the gas-phase reaction Cu(acac)(C2Me2) → Cu(acac) + butyne (C2Me2: 2-butyne, acac: acetylacetonato, butyne: 2-butyne) was studied in PBE0-D3(BJ), where its initial-state Cu-C bond length for the ligand that is lost equals 1.927 Å, its total Mayer-Wiberg bond order to the leaving ligand equals 0.74, its Q_Bader(L), L = leaving ligand, reactant geometry equals -0.04 e and its vertical bond dissociation energy, electronic energy only equals 223 kJ mol⁻¹.